tetragonal AgErOS in I-4m2, No. 119; r²SCAN (remark: doubtful); density of states within about 0.2 eV of the Fermi level: 0.715 states/eV per atom; spin polarisation near the Fermi level: -93.09 %
orthorhombic Zn2CdO3 in Imm2, No. 44; HSE06@PBE; calculated band gap: 1.7 eV